DFT results

At the DFT (r2SCAN) level, RuCa3 [Cmcm] shows a net spin moment of 0.0 μB per atom.
At the DFT (r2SCAN) level, Zn6Hg2RuNiY2 [R3m] shows an elastic shear modulus of 43.4 GPa and a Young's modulus (Y) of 115 GPa.
At the r2SCAN+DMFT at 600 K with a fixed double counting, paramagnetic level, Cu2Ni2Co [R-3m] (double counting: fixed, bands: r2scan, kelvin: 600) shows a DMFT gap in the paramagnetic phase of 0.0 eV.
At the DFT (r2SCAN) level, a (110) slab of MoAg2K8S8 [C2] (remark: perhaps lowered by a distortion) shows a surface energy per unit area of 0.3 J/m².